| crystal | space group | functional | formation energy [eV/atom] |
|---|---|---|---|
| Cu3K2PSe | R3m | HSE06 | -0.52 |
| CsMoNaO4 | P3 | r²SCANh | -2.21 |
| F5OV2 | C2 | r²SCAN+U | -3.03 |
| Li2O2Zn | P-3m1 | r²SCAN | -1.81 |
| TiTc2O6 | P42/mnm | r²SCAN | -2.22 |
| Co2GaNb2Sb | P-4m2 | r²SCAN | -0.37 |
| CsS5Ta | P2_1 | r²SCAN+rVV10 | -0.90 |
| LaScNi4 | F-43m | r²SCAN | -0.32 |
| HfSeTe | P3m1 | r²SCAN+rVV10 | -1.25 |
| Al2Mg2N4Sr | Cm | HSE06 | -1.11 |
| NpRhIrGaSi | P4/nmm | r²SCAN | -0.93 |
| Sc3Zr5Co4Si8 | Pmm2 | r²SCAN | -0.81 |
| MgO8V3Zn2 | P-1 | r²SCAN+U | -2.40 |
| F3ISn2 | P-3m1 | HSE06 | -1.85 |
| B8PRu6 | Cm | r²SCAN | -0.27 |
| Fe2H12Zr5 | Cmmm | r²SCAN | -0.46 |